Calculated properties

compound  space group  case  method  remark  result
diamond(100)-(2×1), with one H on each dimer atom, after replacing 15.8 H per nm² by F  -  1.01 nm² cell  r2SCAN+rVV10  -  avg. Bader partial charge, added F on 1 C -0.65 e; mean F-C bond length for added fluorine bonded to 1 C 1.347 angstrom
near-interface interstitial O atom in the SiO2-on-GaN(1-100) stack  -  0.6 Å into the amorphous SiO2 from interface 1, bonded to 2 Si at charge 0  HSE06 hybrid DFT  one site in one model; shallow levels aren't counted; the defect moves or rebonds away from this site  charge state stable throughout the band gap of GaN 0.00 e
hexagonal ZrB2 (zirconium diboride)  P6/mmm, hexagonal  vanadium substituting for zirconium  optB86b-vdW on r2SCAN geometries  not checked against measurements; may not be converged with the cell's size  V impurity formation energy, referenced to bulk V and bulk Zr 1.89 eV
amorphous phase of In-Ga-Zn-O with 1:4:1 cation stoichiometry  -  10 non-hydroxyl O atoms (those within 4 Å of the defect) at interstitial H (charge +1; as a hydroxyl; nearest metals Ga at 2.3 Å, Ga at 2.4 Å, Zn at 2.5 Å, Zn at 2.6 Å and Ga at 3.1 Å)  r2SCAN meta-GGA  not checked against measurements; a learned potential made the glass; without the cell's charged background, about 0.2 eV higher per unit of positive charge  initial-state ⟨EB(defect) − EB(no defect)⟩ for the O 1s level of the same atoms 0.20 eV
SiH2Cl2(ads) → SiHCl2(ads) + H(ads) on Si-terminated Mo3Si(110), PF3-precovered at 3.7 nm⁻²  -  1.35 nm² cell  harmonic transition-state theory on optB88-vdW//rev-vdW-DF2  the same calculation in rev-vdW-DF2 missed its lab check on clean surfaces' barriers; the layer rearranges into a higher form than its reference, and a lower one may exist  log10 kb (s⁻¹ per site, unit coverages) at 300 °C 9.3; log10 of the reactive sticking coefficient at 300 °C, neglecting site blocking by the layer -0.1
the reaction Ru(Me-amd)2(CO)2* + O* → Ru(Me-amd)2(CO)* + CO2* on Ru(0001) precovered with 7.5 O per nm²  -  1.59 nm² cell, Me-amd: N,N'-dimethylacetamidinate  harmonic transition-state theory on optB88-vdW//rev-vdW-DF2  the same calculation in rev-vdW-DF2 missed its lab check on clean surfaces' barriers; the barrier may be far too high, as the path may not begin at the reactant's lowest pose; the barrier may be too low, as DFT didn't follow the whole path; DFT didn't follow the whole path; may be too fast, as any rise to the separated fragments isn't counted  log10 k_fwd (s⁻¹ per site, unit coverages) at 200 °C -5.9; log10 k_fwd (s⁻¹ per site, unit coverages) at 300 °C -2.5; log10 k_fwd (s⁻¹ per site, unit coverages) at 400 °C -0.1
amorphous phase of In-Ga-Zn-O with 5:1:6 cation stoichiometry  -  In atom (with a share of the trapped electrons; neighbours O at 2.16, 2.18 and 2.21 Å; nearest metal Zn at 3.06 Å; 2.33 Å from the defect) at an O vacancy holding two H (charge 0; as one H on metal and a hydroxyl; the missing O was bonded to 2 In and 1 Ga; nearest metals Ga at 1.9 Å, In at 2.3 Å, In at 2.5 Å, Zn at 3.2 Å and Zn at 3.8 Å)  r2SCAN meta-GGA  not checked against measurements; a learned potential made the glass; it may ionize in a larger cell; with the core hole its sign may differ  In 1s binding energy shift in the initial-state approximation, relative to the In mean in the pristine film -0.18 eV; In 1s binding energy shift without final-state effects, relative to the same atom in the absence of the defect -0.17 eV
amorphous gallium-zinc oxide (1:2 Ga:Zn)  -  Zn atom (bonded to 4 O; 2.52 Å from the defect) at interstitial H (charge -1; as a hydroxyl; nearest metals Ga at 2.4 Å, Zn at 2.5 Å, Zn at 2.5 Å, Zn at 2.7 Å and Zn at 2.7 Å)  HSE06 on r2SCAN geometries  such values missed their lab check; a learned potential made the glass; metals trap two of the electrons, and in HSE06 such forms are almost never as stable as charge +1; includes a lasting rearrangement of the glass; the sign means little, as η is near 1  electric quadrupole interaction constant C_Q(⁶⁷Zn) -24.9 MHz
vitreous Si4O5N2  -  reaction Si-N + HCl → Si-Cl + H-N of one molecule with one Si-N bond, at one 1.75 Å bond picked for a low transition state, with the attacked Si bonded to 2 O and 2 N, and the leaving N to 3 Si at angles of 115° and 129° to the bond, in the product  r2SCAN+rVV10  a learned potential made the glass; the attacked bond doesn't fully break  q_Bader(attacked Si) 3.13 e; partial charge (Bader) on the leaving N -2.02 e; AIM charge on the chlorine atom from the reactant molecule -0.74 e; Bader charge q(H) of the transferred atom 0.48 e
diamond cubic Si  Fd-3m  Au on Si's site next to interstitial Na, net spin 0 μB at charge 0 and 1 μB at charge -1, in a metastable form at charge 0  DD-r2SCAN  the spin is unsure; a lower electronic state was found; the carrier changes its orbital on the way; such barriers missed their lab check, and real ones can be far lower  height of the crossing point above the initial-state minimum in the configuration coordinate diagram, electron capture at q = 0 0.53 eV; Eb (Marcus), electron capture, q = 0 0.15 eV
crystalline BP (F-43m) containing 6.25 Si_B impurities per hundred B sites (2.7×10²¹ cm⁻³)  -  periodic array of neutral dopants, at the undoped r2SCAN lattice, no spin-orbit coupling  LAK on r2SCAN geometries  not checked against measurements  carrier group velocity at the Fermi surface divided by that of the pristine host band, corrected for the array's zone folding 0.99; spectral weight of the unfolded band at the Fermi surface 97 %; silicon admixture in the band at the Fermi energy 5.7 %; wavefunction weight of the undoped band on the replaced atom at kF 2.3 %
the aqueous oxidation of the Si-H bond of SiH-H on an edge of a ten-atom cage cut from silicon and capped with H, as on a (100) face (a cluster model of silicon) by H2SO5  -  3 further explicit waters, etchant at 1 mol/L, its parts already together, one-step oxidation  ωB97M-V/C-PCM//B3LYP-D4  this method missed its lab check; the change with temperature is unreliable; B3LYP-D4 and ωB97M-V disagree, so the saddle may be misplaced; probably too high, as this functional overestimates saddles with a long O-O bond  base-10 logarithm of the per-bond Eyring rate in s⁻¹ at 80 °C and a pre-associated etchant concentration of 1 mol L⁻¹ -11.1; base-10 logarithm of the per-bond Eyring rate in s⁻¹ at 130 °C and a pre-associated etchant concentration of 1 mol L⁻¹ -9.2
ZnO in the P63mc structure containing 5.9×10²⁰ lanthanum impurities per cubic centimeter on 1.39% of the zinc lattice positions  -  periodic array of neutral dopants, at the undoped r2SCAN lattice, no spin-orbit coupling  LAK on r2SCAN geometries  not checked against measurements  energy shift upon doping of the lowest component of the split valence band maximum -0.252 eV; spectral weight in the lowest-energy level arising from valence band edge splitting 11 %; energy shift upon doping of the second-lowest component of the split valence band maximum 0.024 eV; second-lowest-sublevel spectral weight of the split valence band edge Ev 84 %
AlN(0001) fully capped at the top Al atoms by NH2 (three in four) and NH3 (one in four)  -  one impact of a neutral 50 eV Ar atom, incident along the normal, on a line that passes 0.88 Å from H 0.5 Å above the top and 0.77 Å from H 0.3 Å above the top, slab at 0 K  r2SCAN meta-GGA  not checked against measurements; a longer run might end differently; one trajectory, not a mean  permanent energy change of the relaxed substrate and any sputtered or scattered species at rest, referenced to the unbombarded substrate and free projectile 7.52 eV
dangling bond on an As atom bonded to three Ga, near the HfO2–GaAs(110) interface  -  1.2 Å into the GaAs from interface 2, the lower (110) face of GaAs against HfO2, total charge 0, reaction: As• + H2O → As-OH + H  r2SCAN+rVV10  one path at one site in one model; the released atom ends up bonded, not free; an end point may not be fully relaxed; the end is hardly a minimum; the path dips below its start; not checked against measurements  reaction energy (negative = exothermic) 2.02 eV
the reaction AlH(CH3)2Cl* + NiCl* → Al(CH3)2Cl* + NiHCl* on Al-terminated Ni2Al3(10-11)  -  -  harmonic transition-state theory on r2SCAN+rVV10//rev-vdW-DF2  the same calculation in rev-vdW-DF2 missed its lab check on barriers; no saddle was found on the path  log10 k_fwd (s⁻¹ per site, unit coverages) at 200 °C 9.8; log10 k_fwd (s⁻¹ per site, unit coverages) at 300 °C 10.4; log10 k_fwd (s⁻¹ per site, unit coverages) at 400 °C 10.9; log10 kb (s⁻¹ per site, unit coverages) at 300 °C 10.5